bixbyite indium sesquioxide (space group Ia-3), pair made of titanium on the indium site and a native oxygen interstitial, charge +2, spin 1/2, on the In site with 6 O at a mean 2.19 Å, about C1 symmetry, nucleus: In with 6 O at 2.09 to 2.27 Å, 2.27 Å from the atom with the most spin
functional: HSE
remark: the isotropic part lacks core polarization
smallest-magnitude principal component of the indium-115 hyperfine interaction: -18.3 MHz
principal ¹¹⁵In hyperfine coupling constant of intermediate magnitude: -19.6 MHz
largest-magnitude principal value of the ¹¹⁵In hyperfine tensor: -21.0 MHz